First-principles data

* TiNbNi2Zn2 [P-3m1]: r²SCAN electrical resistivity at 300 K 19.0 μΩ·cm
* tetragonal Mg2STe [#122]: PET-OMat-S (machine-learned potential) average volume per atom 28.2 Å³ per atom
* Cs2RbRhCl6 [Fm-3m]: GGA-PBEsol average electronic part of the relative permittivity 3.172, long-wavelength index of refraction (isotropic average) 1.781, refractive index difference ne − no 0.000
* rhombohedral Be2FrBO3F2 [#155], -1% biaxial strain in the (0001) plane: GGA-PBEsol static k value 5.4
* C3GeSi10 [R3m]: MACE-MPA-0 (machine-learned potential) enthalpy of formation 0.31 eV atom⁻¹
* BaTa2O6 [P-31m], +0.8% biaxial strain in the (0001) plane: BLYP average volume per atom 16.4 Å³ per atom
* monoclinic Bi2Ni [#12], +2.4% uniaxial strain along [001]: PET-OMat-S (machine-learned potential) average volume per atom 24.4 Å³ per atom
* rhombohedral ZnCd3STe3 [#160]: LDA average volume per atom 29.6 Å³ per atom
* orthorhombic La2B3C [#44]: PET-OMAD-S (machine-learned potential) average volume per atom 12.7 Å³ per atom
* tetragonal HgPt2Fe [#123]: LDA (VWN) magnetic moment per atom 0.89 Bohr magnetons per atom
* rhombohedral Ge3Si [#160], -1% biaxial strain in the (0001) plane: AM05 calculated Eg 0.25 eV
* TiRuAgPt [Pmmm]: r²SCAN near-Fermi-level density of states (DOS, window half-width ≈ 0.2 eV) 0.852 states/eV per atom, ⟨vF⟩ 2.916 10⁵ m/s, polarization-averaged intraband plasma energy 4.139 eV, (ρλ)_avg over directions 10.85 10⁻¹⁶ Ω m²
* monoclinic MnTi7Ge4 [#12], +1.6% biaxial strain in the (001) plane: GGA-PBEsol near-Fermi-level density of states (DOS, window half-width ≈ 0.4 eV) 0.746 states/eV per atom, energy relative to the unstrained structure 8.313 meV atom⁻¹, avg. in-plane stress (+ = tension) 5.250 GPa
* monoclinic calcium carbonate (CaCO3) [#12]: HSE calculated direct band gap 6.364 eV
* rhombohedral InRh2Fe [#166]: mBEEF (remark: not the ground state) near-Fermi-level density of states (DOS, window half-width ≈ 0.4 eV) 0.642 states/eV per atom, maximum local spin moment 3.490 μB
* monoclinic SnMo5 [#10]: r²SCAN a 4.476 Å, lattice constant b 3.249 Å, lattice parameter c 7.091 Å, crystal density 10.15 g/cc, mean nearest-neighbour distance 2.723 Å, Sn–neighbour distance averaged over the 14 closest atoms 2.971 Å
* orthorhombic AlGa3PAs3 [#25], -0.75% uniaxial strain along [010]: GFN1-xTB (tight binding) energy relative to the unstrained structure 0.355 meV atom⁻¹, uniaxial stress (+ tensile, − compressive) -0.678 GPa
* FePdNi [I4mm]: PBEsol+SOC near-Fermi-level density of states (DOS, window half-width ≈ 0.2 eV) 0.785 states/eV per atom, maximum local spin moment 2.784 μB, maximum magnitude of the site-projected orbital moment 0.058 μB
* rhombohedral Ir2Nb3Ti3 [#155]: GGA-PBEsol enthalpy of formation -0.55 eV atom⁻¹
* rhombohedral Ga3In4P3As4 [#160], -3% uniaxial strain along [0001]: r²SCAN a 4.152 Å, lattice parameter c 68.83 Å, crystal density 5.144 g/cc, mean nearest-neighbour distance 2.460 Å, smallest first-neighbour distance of arsenic 2.410 Å, maximum first-shell bond length around arsenic 2.605 Å
* monoclinic MoCrLa2O8 [#5], +3% uniaxial strain along [001]: GGA-PBEsol a 7.420 Å, lattice constant b 11.62 Å, lattice parameter c 5.248 Å, crystal density 5.718 g/cc, mean nearest-neighbour distance 1.893 Å, smallest first-neighbour distance of molybdenum 1.781 Å
* trigonal Pb3GeSn2 [#156]: MVS near-Fermi-level density of states (DOS, window half-width ≈ 0.2 eV) 0.084 states/eV per atom
* tetragonal SnCaSe2 [#123]: LDA (remark: without LO-TO splitting) highest phonon wavenumber at q = 0 (without LO–TO splitting) 193 cm-1
* trigonal W2InAlO8 [#164]: HSE calculated Eg 5.41 eV